DFT results

- barium difluoride (P4/nmm), -0.5% uniaxial strain along [110]: r²SCAN E_strain 0.063 meV per atom, uniaxial stress (+ tensile, − compressive) -0.222 GPa
- sodium trichlorostannate (Cm): MACE-MPA-0 (machine-learned potential) incompressibility 10 GPa
- Co1 Fe3 Ni4 (I4/mmm), on the lattice of CoPt4Fe3: v2-sregTM maximum spin magnetic moment on a single atom 3.084 Bohr magnetons
- Mg5 Zn1 (Amm2), +2% biaxial strain in the (100) plane: LDA computed energy band gap 0.00 eV